Relaxed structures from a DFT study of these cases:
- interstitial C in Ta4N3 (I4/mmm)
- a neutral N vacancy in Ta4N3 (I4/mmm); the lowest of the inequivalent N sites
- C trapped at a vacancy of N in Ta4N3 (I4/mmm); the lowest of the inequivalent N sites
- C migration by the interstitial mechanism in Ta4N3 (I4/mmm); on the way C takes a site of N and pushes that atom out

They can include metastable forms, forms that only their symmetry keeps from distorting, and reference structures, such as a clean host or a free molecule. Many lattices were held, and may come from another functional. Learned potentials proposed many of the starting structures, and made any amorphous part.

A perfect crystal (Ta4N3), loosely relaxed in PBEsol with the lattice free:
{"group": "I4/mmm", "cell": {"a": 4.361, "c": 8.546}, "sites": [["N", "2a", 0, 0, 0], ["N", "4d", 0, 0.5, 0.25], ["Ta", "4c", 0, 0.5, 0], ["Ta", "4e", 0, 0, 0.2609]]}

A perfect crystal (Ta4N3), loosely relaxed in RPBE with the lattice free:
{"group": "I4/mmm", "cell": {"a": 4.422, "c": 8.663}, "sites": [["N", "2a", 0, 0, 0], ["N", "4d", 0, 0.5, 0.25], ["Ta", "4c", 0, 0.5, 0], ["Ta", "4e", 0, 0, 0.2644]]}

A perfect crystal (Ta4N3), loosely relaxed in r2SCAN+rVV10 with the lattice free:
{"group": "I4/mmm", "cell": {"a": 4.38, "c": 8.578}, "sites": [["N", "2a", 0, 0, 0], ["N", "4d", 0, 0.5, 0.25], ["Ta", "4c", 0, 0.5, 0], ["Ta", "4e", 0, 0, 0.2688]]}

A perfect crystal (Ta4N3), loosely relaxed in r2SCAN with the lattice free:
{"group": "I4/mmm", "cell": {"a": 4.387, "c": 8.594}, "sites": [["N", "2a", 0, 0, 0], ["N", "4d", 0, 0.5, 0.25], ["Ta", "4c", 0, 0.5, 0], ["Ta", "4e", 0, 0, 0.2691]]}

A supercell (1 C, 48 N and 64 Ta atoms), relaxed in r2SCAN:
113
Lattice="0 -8.7738 -8.5935 0 -8.7738 8.5935 -8.7738 0 -8.5935" pbc="T T T"
N -6.589 -8.775 -15.037
N -6.588 -10.972 -12.891
Ta -6.591 -8.775 -12.892
N -6.588 -6.578 -12.891
Ta -4.399 -8.775 -10.889
N -6.591 -13.165 -10.745
N -4.395 -10.968 -10.745
N -6.589 -8.775 -10.746
N -4.395 -6.581 -10.745
N -6.591 -4.384 -10.745
Ta -6.585 -10.973 -10.595
Ta -6.585 -6.576 -10.594
Ta -6.59 -13.162 -8.595
N -4.398 -13.162 -8.595
Ta -4.398 -10.97 -8.594
Ta -6.588 -8.774 -8.607
N -4.399 -8.775 -8.594
Ta -2.208 -8.775 -8.583
Ta -4.399 -6.58 -8.594
Ta -6.59 -4.388 -8.595
N -4.398 -4.388 -8.595
N -0.013 -8.775 -8.507
Ta -6.585 -15.35 -6.595
Ta -6.595 -10.966 -6.625
Ta -2.209 -10.973 -6.594
Ta -6.595 -6.583 -6.625
Ta -2.209 -6.576 -6.594
Ta -6.585 -2.199 -6.595
N -4.396 -15.355 -6.445
N -6.591 -13.158 -6.444
N -2.204 -13.165 -6.444
N -4.402 -10.968 -6.444
N -0.01 -10.97 -6.444
N -6.587 -8.775 -6.442
N -2.207 -8.775 -6.444
N -4.402 -6.581 -6.444
N -0.01 -6.579 -6.444
N -6.591 -4.391 -6.444
N -2.204 -4.384 -6.444
N -4.395 -2.194 -6.445
Ta -4.397 -13.162 -6.304
Ta -4.393 -8.775 -6.301
Ta -0.013 -8.775 -6.278
Ta -4.397 -4.388 -6.304
Ta -4.392 -15.364 -4.298
Ta -6.599 -13.156 -4.298
Ta -2.196 -13.168 -4.298
N -6.598 -10.961 -4.298
Ta -4.403 -10.961 -4.298
N -2.207 -10.972 -4.298
Ta -0.01 -10.968 -4.298
Ta -6.511 -8.775 -4.298
Ta -2.204 -8.775 -4.298
N -6.598 -6.589 -4.298
Ta -4.403 -6.589 -4.298
N -2.207 -6.578 -4.298
Ta -0.01 -6.582 -4.298
Ta -6.599 -4.393 -4.298
Ta -2.196 -4.381 -4.298
Ta -4.392 -2.185 -4.298
Ta -4.397 -13.162 -2.292
Ta -0.011 -13.158 -2.296
Ta -4.393 -8.775 -2.296
Ta -0.013 -8.775 -2.319
Ta -4.397 -4.387 -2.292
Ta -0.011 -4.391 -2.296
N -0.014 -15.357 -2.153
N -2.204 -13.165 -2.152
N -4.402 -10.968 -2.152
N -0.01 -10.97 -2.153
N -6.587 -8.775 -2.154
N -2.207 -8.775 -2.153
N -4.402 -6.581 -2.152
N -0.01 -6.579 -2.153
N -2.204 -4.384 -2.152
N -0.013 -2.193 -2.153
N -2.196 -0.001 -2.153
Ta -2.205 -15.357 -1.971
Ta -6.595 -10.967 -1.971
Ta -2.209 -10.974 -2.002
Ta -6.595 -6.583 -1.971
Ta -2.209 -6.576 -2.002
Ta -2.205 -2.192 -1.971
N -0.012 -8.775 -0.09
Ta -0.012 -15.351 0.01
Ta -2.206 -13.161 -0.001
N -0.012 -13.162 -0.001
Ta -4.397 -10.969 -0.002
Ta -0.012 -10.972 -0.013
Ta -6.588 -8.774 0.011
N -4.399 -8.775 -0.002
Ta -2.208 -8.775 -0.013
Ta -4.398 -6.58 -0.002
Ta -0.011 -6.577 -0.013
Ta -2.206 -4.387 -0.001
N -0.012 -4.388 -0.001
Ta -0.012 -2.198 0.01
Ta -2.204 -10.966 1.968
Ta -2.205 -6.583 1.969
N -0.013 -10.966 2.151
N -2.196 -8.774 2.151
Ta -0.001 -8.774 2.195
N -0.013 -6.582 2.151
Ta -0.011 -13.165 2.293
Ta -4.399 -8.775 2.293
Ta -0.011 -4.384 2.293
Ta -0.011 -11.052 4.296
N -2.196 -10.96 4.296
Ta -2.293 -8.774 4.296
C -0.013 -8.775 4.296
N -2.196 -6.589 4.296
Ta -0.011 -6.497 4.296
Ta -0.001 -8.775 6.396

A supercell (1 C, 48 N and 64 Ta atoms), relaxed in r2SCAN:
113
Lattice="0 -8.7738 -8.5935 0 -8.7738 8.5935 -8.7738 0 -8.5935" pbc="T T T"
N -6.58 -10.967 -12.889
Ta -6.593 -8.775 -12.896
N -6.58 -6.582 -12.889
Ta -4.38 -8.775 -10.898
N -6.576 -8.775 -10.752
N -4.392 -10.968 -10.74
N -4.392 -6.582 -10.74
Ta -6.578 -10.97 -10.59
Ta -6.578 -6.579 -10.59
Ta -6.584 -13.165 -8.595
N -4.391 -13.162 -8.593
Ta -4.38 -10.974 -8.589
Ta -6.572 -8.775 -8.607
N -4.38 -8.775 -8.604
Ta -2.192 -8.774 -8.584
Ta -4.38 -6.575 -8.589
Ta -6.584 -4.384 -8.595
N -4.391 -4.388 -8.593
N -0.005 -8.775 -8.508
Ta -6.582 -15.349 -6.591
Ta -2.178 -10.973 -6.587
Ta -6.589 -10.942 -6.598
Ta -6.589 -6.607 -6.598
Ta -2.178 -6.576 -6.587
Ta -6.582 -2.2 -6.592
N -8.766 -15.354 -6.45
N -4.407 -15.367 -6.446
N -6.582 -13.154 -6.448
N -4.381 -10.978 -6.442
Ta -8.663 -8.775 -6.418
C -6.551 -8.775 -6.445
N -2.216 -8.775 -6.442
N -4.381 -6.571 -6.442
N -6.582 -4.395 -6.448
N -2.193 -4.386 -6.445
N -8.766 -2.196 -6.45
N -4.407 -2.182 -6.446
Ta -4.381 -13.181 -6.31
Ta -4.423 -8.774 -6.328
Ta -0.015 -8.774 -6.287
Ta -4.381 -4.368 -6.31
Ta -4.384 -15.368 -4.294
Ta -6.59 -13.164 -4.303
Ta -2.189 -13.167 -4.297
N -6.598 -10.965 -4.281
Ta -4.397 -10.974 -4.3
N -2.2 -10.97 -4.294
Ta -0.002 -10.955 -4.296
Ta -6.51 -8.775 -4.308
Ta -2.186 -8.774 -4.295
N -6.598 -6.584 -4.281
Ta -4.397 -6.575 -4.3
N -2.2 -6.579 -4.294
Ta -0.002 -6.594 -4.296
Ta -6.59 -4.386 -4.303
Ta -2.189 -4.382 -4.297
Ta -4.384 -2.181 -4.294
Ta -4.386 -13.16 -2.286
Ta -0.002 -13.163 -2.297
Ta -4.383 -8.775 -2.303
Ta -0.009 -8.774 -2.305
Ta -4.386 -4.389 -2.285
Ta -0.001 -4.387 -2.297
N -6.582 -13.159 -2.156
N -2.194 -13.166 -2.151
N -4.4 -10.965 -2.154
N -0.002 -10.974 -2.151
Ta -8.728 -8.775 -2.152
N -6.555 -8.774 -2.162
N -4.4 -6.584 -2.154
N -0.002 -6.575 -2.151
N -6.582 -4.389 -2.156
N -2.194 -4.383 -2.151
N -2.202 -8.775 -2.143
Ta -2.201 -15.361 -1.969
Ta -6.595 -10.967 -1.957
Ta -2.201 -10.973 -2
Ta -6.595 -6.582 -1.957
Ta -2.201 -6.576 -2
Ta -2.201 -2.188 -1.969
N -0.017 -8.775 -0.062
Ta -0.002 -15.35 0.002
Ta -2.199 -13.162 -0.001
N -0.004 -13.16 0.003
Ta -4.396 -10.971 -0.006
Ta -0.011 -10.972 -0.01
Ta -6.585 -8.774 0.008
N -4.394 -8.775 -0.004
Ta -2.215 -8.775 -0.002
Ta -4.396 -6.578 -0.006
Ta -0.011 -6.577 -0.009
Ta -2.199 -4.388 -0.002
N -0.004 -4.39 0.003
Ta -0.002 -2.2 0.002
Ta -2.223 -10.968 1.977
Ta -2.223 -6.581 1.977
N -0.024 -10.96 2.149
N -6.573 -8.775 2.144
N -0.024 -6.59 2.149
N -2.193 -4.389 2.148
N -2.138 -8.774 2.156
Ta -0.006 -13.17 2.3
Ta -4.368 -8.774 2.302
Ta -0.006 -4.379 2.3
Ta -0.004 -11.103 4.288
N -2.182 -10.954 4.301
Ta -2.351 -8.775 4.29
N -0.018 -8.774 4.303
N -2.182 -6.596 4.301
Ta -0.004 -6.446 4.288
N -0.012 -10.963 6.426
N -2.16 -8.774 6.432
N -0.011 -6.587 6.426

A supercell (1 C, 48 N and 64 Ta atoms), relaxed in r2SCAN:
113
Lattice="0 -8.7738 -8.5935 0 -8.7738 8.5935 -8.7738 0 -8.5935" pbc="T T T"
Ta -8.771 -10.926 -12.893
Ta -6.58 -8.761 -12.889
Ta -8.771 -6.598 -12.894
Ta -8.773 -13.127 -10.878
Ta -4.37 -8.761 -10.914
Ta -8.773 -4.395 -10.877
N -8.745 -10.944 -10.74
N -4.413 -10.944 -10.74
N -6.579 -8.761 -10.739
N -8.745 -6.579 -10.74
N -4.413 -6.579 -10.74
Ta -6.579 -10.963 -10.605
Ta -6.579 -6.559 -10.605
N -4.366 -8.761 -8.679
Ta -8.773 -15.338 -8.6
Ta -6.579 -13.149 -8.599
Ta -8.768 -10.968 -8.593
Ta -4.391 -10.969 -8.593
Ta -6.579 -8.761 -8.591
Ta -2.188 -8.761 -8.609
Ta -8.768 -6.553 -8.593
Ta -4.391 -6.554 -8.593
Ta -6.579 -4.374 -8.599
N -0.026 -8.761 -8.517
Ta -6.579 -15.345 -6.625
Ta -6.579 -10.912 -6.641
Ta -2.16 -10.95 -6.628
Ta -6.579 -6.609 -6.641
Ta -2.16 -6.573 -6.628
Ta -6.579 -2.178 -6.626
N -8.752 -15.339 -6.449
N -4.406 -15.339 -6.449
N -6.58 -13.144 -6.436
N -2.193 -13.148 -6.44
N -4.367 -10.942 -6.429
Ta -8.642 -8.762 -6.447
Ta -4.517 -8.761 -6.447
N -2.248 -8.762 -6.444
N -4.367 -6.58 -6.428
N -6.58 -4.378 -6.436
N -8.751 -2.183 -6.449
N -4.406 -2.183 -6.449
Ta -4.378 -13.151 -6.313
C -6.58 -8.761 -6.306
Ta -0.006 -8.761 -6.28
Ta -4.378 -4.371 -6.313
Ta -4.387 -15.371 -4.3
N -6.579 -15.342 -4.311
Ta -6.579 -13.141 -4.291
Ta -2.193 -13.148 -4.293
Ta -4.385 -11.083 -4.282
N -6.579 -10.957 -4.329
N -2.206 -10.945 -4.31
N -4.346 -8.76 -4.304
Ta -2.042 -8.761 -4.29
N -6.579 -6.566 -4.329
N -2.206 -6.577 -4.31
Ta -4.385 -6.438 -4.282
Ta -6.579 -4.381 -4.291
Ta -2.192 -4.375 -4.293
N -6.579 -2.18 -4.312
Ta -4.387 -2.152 -4.3
Ta -6.579 -8.761 -4.086
Ta -4.386 -13.169 -2.284
Ta -0.014 -8.761 -2.32
Ta -4.386 -4.353 -2.284
N -6.579 -13.091 -2.152
Ta -8.611 -8.761 -2.151
Ta -4.548 -8.761 -2.152
N -2.279 -8.761 -2.159
N -6.579 -4.43 -2.152
N -0.035 -15.332 -2.147
N -2.192 -13.148 -2.145
N -4.35 -10.963 -2.147
N -4.349 -6.559 -2.147
N -2.192 -4.374 -2.145
N -0.035 -2.189 -2.147
Ta -2.236 -15.348 -2.003
Ta -2.148 -10.947 -2.003
Ta -6.579 -10.827 -2.047
Ta -6.579 -6.695 -2.046
Ta -2.148 -6.575 -2.003
Ta -2.236 -2.173 -2.003
Ta -6.579 -8.761 -0.052
N -0.018 -8.761 -0.086
N 0 -13.156 -0.009
N -4.385 -13.141 -0.009
Ta -2.192 -13.148 0
Ta -4.385 -10.959 -0.007
Ta -2.197 -8.761 -0.016
Ta -4.386 -6.564 -0.007
N -4.385 -4.382 -0.009
Ta -2.192 -4.374 0
N 0.001 -4.367 -0.009
Ta 0.001 -2.185 -0.007
N -4.358 -8.761 0.076
Ta -2.224 -10.949 1.965
Ta -2.224 -6.573 1.966
N -6.579 -8.761 2.124
N -2.138 -8.761 2.149
N -2.192 -13.148 2.154
N -0.017 -10.943 2.165
N -0.017 -6.58 2.165
Ta -0.008 -13.152 2.28
Ta -4.379 -8.761 2.313
Ta -0.008 -4.371 2.28
Ta 0 -11.083 4.312
N -2.179 -10.946 4.283
Ta -2.343 -8.761 4.304
N -0.039 -8.76 4.29
N -2.178 -6.577 4.284
Ta 0.001 -6.438 4.312
N -2.106 -8.761 6.434

A supercell (47 N and 64 Ta atoms), relaxed in r2SCAN:
111
Lattice="0 -8.7738 -8.5935 0 -8.7738 8.5935 -8.7738 0 -8.5935" pbc="T T T"
Ta -8.773 -8.789 -14.877
Ta -6.587 -8.775 -12.9
Ta -8.773 -6.565 -12.88
Ta -4.423 -8.782 -10.886
N -6.6 -13.141 -10.741
N -6.599 -8.794 -10.741
N -2.23 -8.738 -10.741
N -4.388 -6.58 -10.741
N -6.544 -4.424 -10.741
Ta -6.57 -10.967 -10.581
Ta -6.59 -6.619 -10.6
Ta -6.583 -13.153 -8.582
Ta -8.773 -10.968 -8.598
Ta -4.371 -10.968 -8.601
Ta -6.582 -8.781 -8.582
N -4.382 -8.774 -8.593
Ta -2.186 -8.771 -8.609
N -0.001 -8.754 -8.561
Ta -4.386 -6.581 -8.594
Ta -6.589 -4.389 -8.609
N -4.394 -4.387 -8.59
Ta -6.585 -15.357 -6.604
Ta -6.595 -10.968 -6.606
Ta -2.179 -10.969 -6.62
Ta -6.58 -6.577 -6.604
Ta -2.195 -6.584 -6.605
Ta -6.596 -2.192 -6.62
N -4.381 -10.967 -6.452
N -2.196 -8.776 -6.455
N -6.579 -4.385 -6.456
N -4.393 -2.196 -6.452
N -6.58 -13.162 -6.433
N -6.585 -8.772 -6.434
N -8.773 -6.587 -6.437
N -4.387 -6.581 -6.445
N -0.003 -6.576 -6.437
N -2.191 -4.387 -6.434
Ta -4.39 -13.159 -6.287
Ta -8.772 -13.148 -6.269
Ta -4.393 -8.774 -6.287
Ta -4.383 -4.388 -6.285
Ta -4.387 -15.355 -4.295
N -6.58 -15.349 -4.3
Ta -6.58 -13.154 -4.281
Ta -2.187 -13.158 -4.307
N -6.56 -10.968 -4.328
Ta -4.388 -10.968 -4.305
N -2.191 -10.965 -4.3
Ta -0.001 -10.97 -4.291
Ta -6.579 -8.782 -4.28
Ta -2.189 -8.774 -4.307
N -6.581 -6.585 -4.299
Ta -4.388 -6.581 -4.294
N -2.193 -6.576 -4.3
Ta -6.588 -4.386 -4.307
Ta -2.197 -4.38 -4.28
N -6.583 -2.193 -4.299
Ta -4.386 -2.194 -4.306
Ta -4.35 -13.152 -2.291
Ta -0.001 -13.172 -2.307
Ta -4.351 -8.782 -2.291
Ta 0.001 -8.762 -2.306
Ta -4.424 -4.379 -2.292
N -4.424 -10.967 -2.167
Ta 0 -4.312 -2.245
N -4.352 -2.194 -2.167
N -2.175 -13.142 -2.148
Ta -6.656 -10.968 -2.051
N -0.001 -10.967 -2.148
N -2.174 -8.795 -2.148
N -6.545 -8.738 -2.148
N -4.388 -6.581 -2.148
N -0.001 -6.544 -2.129
N -2.23 -4.424 -2.148
Ta -2.118 -2.194 -2.051
Ta -2.186 -15.318 -2.005
Ta -2.206 -10.969 -1.989
Ta -2.186 -6.618 -2.006
Ta -6.589 -6.544 -2.005
Ta 0 -2.194 -0.136
Ta 0.001 -15.355 0.01
Ta -2.194 -13.153 0.011
N -0.002 -13.158 0.005
Ta -4.402 -10.966 -0.008
Ta -6.59 -8.771 -0.015
N -4.393 -8.773 0.003
Ta -2.193 -8.781 0.011
N -0.001 -8.777 0.006
Ta -4.387 -6.58 -0.001
Ta 0 -6.58 0.009
N -4.383 -4.388 0.002
Ta -2.185 -4.389 -0.015
N 0 -4.408 0.033
Ta -2.18 -10.965 1.988
Ta -2.193 -6.577 1.989
N -6.578 -8.774 2.138
N -4.389 -6.582 2.149
N -2.195 -4.387 2.138
N -0.001 -2.193 2.088
N 0 -10.969 2.209
N -2.192 -8.771 2.16
Ta -4.382 -8.778 2.308
Ta -0.002 -8.79 2.326
Ta -0.001 -4.372 2.311
N -2.214 -10.968 4.265
Ta -2.197 -8.782 4.313
N -2.194 -6.585 4.294
Ta -0.001 -6.596 4.307
Ta 0 -10.967 4.434
Ta -0.001 -8.849 6.349
N -0.001 -6.616 6.465

A supercell (1 C, 47 N and 64 Ta atoms), relaxed in r2SCAN:
112
Lattice="0 -8.7738 -8.5935 0 -8.7738 8.5935 -8.7738 0 -8.5935" pbc="T T T"
N -6.584 -10.966 -12.892
Ta -6.584 -8.771 -12.896
Ta -8.773 -13.165 -10.897
Ta -8.773 -8.768 -10.897
Ta -4.407 -8.767 -10.896
N -6.591 -13.149 -10.745
N -6.591 -8.785 -10.745
Ta -6.575 -10.967 -10.593
Ta -6.574 -6.601 -10.594
Ta -6.579 -13.156 -8.593
Ta -4.392 -10.967 -8.596
Ta -6.579 -8.777 -8.593
N -4.386 -8.774 -8.597
Ta -2.195 -8.767 -8.598
N 0.001 -8.765 -8.584
Ta -4.386 -6.58 -8.595
Ta -6.577 -4.392 -8.598
Ta -6.581 -15.355 -6.602
Ta -6.579 -10.967 -6.608
Ta -2.192 -10.967 -6.602
Ta -6.581 -6.579 -6.602
Ta -2.192 -6.581 -6.602
Ta -6.581 -2.193 -6.601
N -6.581 -13.161 -6.446
N -4.386 -10.967 -6.442
N 0 -10.967 -6.44
N -6.581 -8.773 -6.446
N -2.193 -8.774 -6.45
N -4.386 -6.58 -6.448
N -6.58 -4.386 -6.45
N -4.388 -2.193 -6.442
Ta -4.387 -13.159 -6.294
Ta -4.387 -8.775 -6.295
Ta 0.001 -8.772 -6.288
Ta -4.385 -4.385 -6.294
N -6.58 -15.352 -4.3
Ta -4.386 -15.354 -4.301
Ta -6.573 -13.162 -4.298
Ta -2.189 -13.161 -4.303
Ta -8.772 -10.967 -4.31
N -6.57 -10.967 -4.313
Ta -4.378 -10.967 -4.292
N -2.189 -10.966 -4.3
Ta 0 -10.967 -4.297
Ta -6.573 -8.771 -4.298
Ta -2.188 -8.772 -4.303
N -6.58 -6.581 -4.301
Ta -4.386 -6.58 -4.301
N -2.193 -6.579 -4.3
Ta 0.001 -6.585 -4.3
Ta -6.584 -4.388 -4.303
Ta -2.199 -4.389 -4.299
Ta -4.394 -2.193 -4.292
Ta -4.365 -13.166 -2.302
Ta -8.773 -8.816 -2.277
Ta -4.365 -8.767 -2.302
Ta -4.407 -4.392 -2.302
Ta 0.001 -4.343 -2.277
N -2.205 -17.536 -2.152
N -4.386 -15.353 -2.151
N -6.568 -13.172 -2.151
N -2.18 -13.149 -2.151
N 0.001 -10.967 -2.152
N -6.567 -8.761 -2.151
N -2.18 -8.785 -2.151
N -4.386 -6.58 -2.152
N 0.001 -6.563 -2.155
N -2.205 -4.399 -2.152
N -4.402 -10.966 -2.147
N -4.371 -2.193 -2.148
Ta -2.199 -15.334 -2
Ta -6.623 -10.967 -2.026
Ta -2.197 -10.967 -2
Ta -6.574 -6.559 -2.001
Ta -2.199 -6.6 -2
Ta -2.15 -2.193 -2.026
Ta 0 -15.346 -0.01
N -4.387 -13.16 -0.003
Ta -2.194 -13.156 0
N 0.001 -13.157 -0.004
Ta -4.381 -10.967 -0.003
Ta 0 -10.967 -0.006
Ta -6.578 -8.767 -0.005
N -4.387 -8.774 -0.003
Ta -2.194 -8.777 0
N 0.001 -8.777 -0.004
Ta -4.386 -6.58 -0.002
Ta 0.001 -6.588 -0.01
N -4.386 -4.387 -0.003
Ta -2.195 -4.392 -0.005
N 0.001 -4.396 0.01
Ta 0 -2.193 0.006
Ta -2.195 -10.967 1.986
Ta -2.191 -6.579 1.992
N 0.001 -15.352 2.139
N -2.192 -13.161 2.147
N 0 -10.967 2.137
N -6.58 -8.774 2.144
N -2.192 -8.773 2.147
N -4.386 -6.58 2.145
N 0.001 -6.581 2.139
N -2.193 -4.386 2.144
Ta 0.001 -13.159 2.298
Ta -4.385 -8.775 2.299
Ta 0.001 -8.774 2.298
Ta 0.001 -4.388 2.305
N -2.201 -10.966 4.282
Ta -2.199 -8.771 4.295
N -2.192 -6.58 4.294
Ta 0.001 -6.574 4.294
C 0.001 -10.966 6.442
N 0 -6.596 6.439

A supercell (1 C, 47 N and 64 Ta atoms), relaxed in r2SCAN:
112
Lattice="0 -8.7738 -8.5935 0 -8.7738 8.5935 -8.7738 0 -8.5935" pbc="T T T"
N -6.583 -8.774 -15.034
N -6.59 -10.968 -12.893
Ta -6.588 -8.774 -12.89
N -6.59 -6.581 -12.893
Ta -4.4 -8.774 -10.896
N -2.21 -8.774 -10.753
N -6.591 -13.159 -10.745
N -4.399 -10.967 -10.745
N -6.593 -8.774 -10.743
N -4.399 -6.582 -10.745
N -6.591 -4.389 -10.745
Ta -6.59 -10.967 -10.593
Ta -6.59 -6.58 -10.593
Ta -6.591 -13.163 -8.597
N -4.397 -13.161 -8.597
Ta -4.395 -10.966 -8.597
Ta -6.592 -8.774 -8.597
N -4.412 -8.774 -8.597
Ta -2.195 -8.774 -8.597
C -0.01 -8.774 -8.597
Ta -4.395 -6.582 -8.597
Ta -6.591 -4.385 -8.597
N -4.397 -4.388 -8.597
Ta -6.587 -15.351 -6.597
Ta -6.59 -10.968 -6.602
Ta -2.206 -10.971 -6.596
Ta -6.589 -6.58 -6.602
Ta -2.206 -6.577 -6.596
Ta -6.587 -2.197 -6.597
N -6.592 -8.774 -6.451
N -4.394 -15.355 -6.449
N -6.591 -13.159 -6.449
N -2.202 -13.163 -6.449
N -4.398 -10.966 -6.449
N -0.009 -10.974 -6.441
N -2.209 -8.774 -6.441
Ta -0.009 -8.774 -6.372
N -4.398 -6.582 -6.449
N -0.009 -6.574 -6.441
N -6.591 -4.389 -6.449
N -2.202 -4.385 -6.449
N -4.394 -2.193 -6.449
Ta -4.396 -13.161 -6.295
Ta -4.4 -8.774 -6.298
Ta -4.396 -4.387 -6.295
Ta -4.396 -15.359 -4.3
N -2.203 -15.355 -4.303
Ta -6.595 -13.161 -4.301
Ta -2.199 -13.161 -4.301
N -6.59 -10.968 -4.302
Ta -4.396 -10.963 -4.301
N -2.203 -10.968 -4.298
Ta -0.009 -10.97 -4.297
Ta -6.587 -8.774 -4.305
Ta -2.205 -8.774 -4.297
N -6.59 -6.581 -4.301
Ta -4.396 -6.585 -4.301
N -2.203 -6.581 -4.298
Ta -0.009 -6.578 -4.297
Ta -6.595 -4.387 -4.301
Ta -2.199 -4.387 -4.301
Ta -4.396 -2.189 -4.3
N -2.203 -2.194 -4.303
Ta -4.396 -13.161 -2.306
Ta -0.01 -13.158 -2.303
Ta -4.393 -8.774 -2.303
Ta -0.01 -8.774 -2.305
Ta -4.396 -4.387 -2.306
Ta -0.01 -4.39 -2.303
N -0.009 -15.348 -2.16
N -2.202 -13.159 -2.152
N -4.394 -10.967 -2.152
N -0.01 -10.965 -2.15
N -6.583 -8.774 -2.16
N -2.201 -8.774 -2.15
N -4.394 -6.582 -2.152
N -0.01 -6.583 -2.15
N -2.202 -4.389 -2.152
N -0.01 -2.2 -2.16
Ta -2.206 -15.351 -2.006
Ta -6.587 -10.971 -2.004
Ta -2.203 -10.967 -1.999
Ta -6.587 -6.577 -2.004
Ta -2.203 -6.581 -1.999
Ta -2.206 -2.197 -2.005
Ta -0.009 -15.362 -0.004
Ta -2.202 -13.162 -0.004
N -0.009 -13.145 -0.004
Ta -4.398 -10.967 -0.004
Ta -0.01 -10.964 -0.004
Ta -6.597 -8.774 -0.004
N -4.38 -8.774 -0.004
Ta -2.2 -8.774 -0.004
N -0.009 -8.774 -0.004
Ta -4.398 -6.581 -0.004
Ta -0.01 -6.584 -0.004
Ta -2.202 -4.386 -0.004
N -0.009 -4.403 -0.004
Ta -0.009 -2.186 -0.004
Ta -2.203 -10.968 1.991
Ta -2.203 -6.58 1.991
N -0.009 -10.965 2.143
N -2.201 -8.774 2.143
N -0.009 -6.583 2.143
Ta -0.009 -13.158 2.295
Ta -4.393 -8.774 2.295
Ta -0.009 -8.774 2.297
Ta -0.009 -4.391 2.295
Ta -0.009 -10.97 4.289
Ta -2.205 -8.774 4.289
Ta -0.009 -6.578 4.289
Ta -0.009 -8.774 6.364

A supercell (1 C, 47 N and 64 Ta atoms), relaxed in r2SCAN:
112
Lattice="0 -8.7738 -8.5935 0 -8.7738 8.5935 -8.7738 0 -8.5935" pbc="T T T"
Ta -8.77 -8.787 -14.845
Ta -8.772 -10.969 -12.878
Ta -6.588 -8.767 -12.888
N -6.579 -10.967 -12.796
Ta -8.767 -13.178 -10.898
Ta -8.767 -8.757 -10.897
Ta -4.419 -8.768 -10.879
N -6.593 -13.136 -10.738
N -6.593 -8.798 -10.739
N -2.231 -8.737 -10.742
Ta -6.58 -10.967 -10.555
Ta -6.591 -6.62 -10.603
Ta -8.77 -15.358 -8.594
Ta -6.587 -13.158 -8.583
Ta -4.373 -10.967 -8.598
Ta -6.587 -8.776 -8.583
N -4.383 -8.769 -8.588
Ta -2.187 -8.769 -8.613
N 0 -8.763 -8.554
Ta -8.771 -6.576 -8.594
Ta -4.401 -6.569 -8.597
Ta -6.593 -4.448 -8.614
N -4.4 -4.379 -8.587
Ta -6.584 -15.354 -6.591
Ta -6.583 -10.967 -6.618
Ta -2.176 -10.967 -6.61
Ta -6.584 -6.58 -6.591
Ta -2.198 -6.584 -6.591
N -2.193 -8.775 -6.463
N -4.391 -6.575 -6.451
N -6.57 -4.382 -6.46
Ta -6.651 -2.193 -6.499
N -4.428 -2.193 -6.451
N -6.588 -13.164 -6.441
N -4.372 -10.967 -6.449
N -6.588 -8.77 -6.441
N -0.005 -6.577 -6.448
N -2.189 -4.39 -6.438
Ta -4.393 -13.165 -6.287
Ta -4.393 -8.769 -6.288
Ta -8.771 -4.373 -6.25
Ta -4.374 -4.379 -6.262
N -6.559 -10.967 -4.391
Ta -4.386 -15.354 -4.297
N -6.581 -15.345 -4.293
Ta -6.575 -13.157 -4.295
Ta -2.184 -13.16 -4.309
Ta -4.379 -10.968 -4.302
N -2.191 -10.967 -4.301
Ta -6.576 -8.777 -4.295
Ta -2.186 -8.773 -4.309
N -6.581 -6.589 -4.293
Ta -4.386 -6.581 -4.297
N -2.194 -6.574 -4.299
Ta -0.002 -6.571 -4.29
Ta -6.589 -4.393 -4.294
Ta -2.192 -4.379 -4.28
Ta -4.387 -2.193 -4.283
Ta -4.344 -13.146 -2.312
Ta -4.344 -8.788 -2.312
Ta -4.419 -4.392 -2.285
Ta -0.012 -4.289 -2.254
N -6.548 -13.185 -2.153
N -4.471 -10.967 -2.155
N -0.018 -10.967 -2.152
N -6.548 -8.749 -2.153
N -4.372 -2.193 -2.151
N -4.393 -15.346 -2.148
N -2.162 -13.142 -2.148
Ta -6.731 -10.967 -2.135
N -2.161 -8.793 -2.148
N -4.393 -6.588 -2.148
N -0.006 -6.533 -2.135
N -2.231 -4.423 -2.149
Ta -2.147 -2.193 -2.07
Ta -2.195 -15.318 -2.019
Ta -2.22 -10.967 -1.995
Ta -2.195 -6.616 -2.019
Ta -6.591 -6.54 -2.009
Ta -0.039 -2.193 -0.179
N -0.006 -13.159 0.007
Ta -2.201 -13.14 0.006
C -6.568 -10.967 -0.006
Ta -4.288 -10.967 -0.013
Ta -0.007 -10.967 -0.007
N -4.401 -8.782 0.006
Ta -2.201 -8.794 0.006
N -0.006 -8.775 0.008
Ta -6.592 -8.712 -0.02
Ta -4.4 -6.592 -0.003
N -4.382 -4.392 0.006
Ta -2.187 -4.392 -0.02
N 0 -4.398 0.04
Ta -2.195 -10.967 1.995
Ta -2.198 -6.576 2.003
N -0.018 -2.193 2.049
N -6.57 -8.778 2.134
N -4.391 -6.585 2.143
N -0.005 -6.583 2.146
N -2.194 -4.385 2.13
N -0.003 -10.967 2.181
N -2.189 -8.77 2.155
Ta -0.008 -13.153 2.327
Ta -4.375 -8.781 2.332
Ta -0.008 -8.781 2.327
N -2.223 -10.967 4.261
Ta -2.192 -8.781 4.314
N -2.194 -6.586 4.295
Ta -0.002 -6.589 4.303
Ta -0.015 -10.967 4.383
Ta -0.012 -8.871 6.339
N -0.006 -6.628 6.459
